Computed values

orthorhombic InPb$_2$VO$_6$ [No. 38], on the lattice of ScPb2VO6
functional: PBEsol
calculated smallest direct gap: 2.200 eV

hexagonal YLuH$_6$O$_6$ [No. 174]
functional: PBE
mean electron mass: 0.52 electron masses

Ag3Cu4Al5 [Cmm2], at 10 GPa
functional: PBEsol
longest distance from Al to its first shell of neighbours: 3.124 Å
change in volume: -7.207 %

Fe2Co2Ni [C2/m], at 10 GPa
functional: PBEsol
net moment: 1.77 μB per atom